Computed values

PET-OMat-S (machine-learned potential) gives Hf4VSSe9 [P3m1] (remark: doubtful: it includes the strain energy of another functional's geometry) a formation energy from the elements of -1.18 eV/atom.
DFT (PBEsol) predicts that In8As3Sb5 [R3m] has a formation energy from the elements of -0.10 eV/atom.
r2SCAN meta-GGA gives In2PAs [P4/mmm] a formation energy from the elements of -0.11 eV/atom.
r2SCAN meta-GGA predicts that Zn4SSe2Te [I-42m] has a formation energy from the elements of -0.79 eV/atom.
PET-OMat-S (machine-learned potential) predicts that Mg3GaN3 [P63/mmc] has a formation energy from the elements of -0.55 eV/atom.
PET-OMat-S (machine-learned potential) gives In3Al2Ga2N2As5 [Cm] a formation energy from the elements of -0.26 eV/atom.
HSE06 hybrid DFT predicts that Sb2S2Se [Pnnm] (remark: doubtful: it includes the strain energy of another functional's geometry) has a formation energy from the elements of -0.13 eV/atom.
r2SCAN meta-GGA gives In4BP5 [I-4m2] a formation energy from the elements of -0.13 eV/atom.
MACE-MPA-0 (machine-learned potential) predicts that Ni2RuAl4 [R3m] has a formation energy from the elements of -0.22 eV/atom.
rev-vdW-DF2 predicts that InGa3Te2Se2 [Cm] has a formation energy from the elements of -0.38 eV/atom.
DFT-LDA gives Y3Co7Ni2 [R-3m] (remark: doubtful: it includes the strain energy of another functional's geometry) a formation energy from the elements of -0.24 eV/atom.
WC gives SrCaMgH6 [P3m1] a formation energy from the elements of -0.56 eV/atom.
DFT (PBEsol) predicts that CsCdAlP2 [C2/m] has a formation energy from the elements of -0.38 eV/atom.
r2SCAN meta-GGA predicts that Ba4TiRu3O12 [R-3m] has a formation energy from the elements of -2.44 eV/atom.
BEEF-vdW predicts that Ga3Al5N7As [R3m] (remark: doubtful: it includes the strain energy of another functional's geometry) has a formation energy from the elements of -0.75 eV/atom.
HSE06 hybrid DFT predicts that Zn4NiMnGa2 [P4/mmm] (remark: not the ground state; doubtful: it includes the strain energy of another functional's geometry) has a formation energy from the elements of 0.02 eV/atom.
MACE-MPA-0 (machine-learned potential) gives Ti2N2S [P-3m1] a formation energy from the elements of -1.39 eV/atom.
DFT (PBEsol) predicts that Ti2Al3Co3 [R-3m] has a formation energy from the elements of -0.36 eV/atom.
DFT (PBEsol) predicts that VMnIrRh [Pmmm] (remark: doubtful) has a formation energy from the elements of -0.37 eV/atom.
SevenNet-l3i5 (machine-learned potential) predicts that Mn2FeZn3 [P4/mmm] (remark: not the ground state) has a formation energy from the elements of 0.04 eV/atom.
TPSS predicts that Rb2AsSiH [P2_1/m] (remark: doubtful: it includes the strain energy of another functional's geometry) has a formation energy from the elements of -0.28 eV/atom.
HSE06 hybrid DFT predicts that Ti4CoAl3 [Cm] has a formation energy from the elements of -0.19 eV/atom.
SCAN gives TiNb2PtCu6 [P4mm] (remark: doubtful: it includes the strain energy of another functional's geometry) a formation energy from the elements of -0.13 eV/atom.
r2SCAN meta-GGA predicts that Ag2Te3 [Immm] has a formation energy from the elements of 0.03 eV/atom.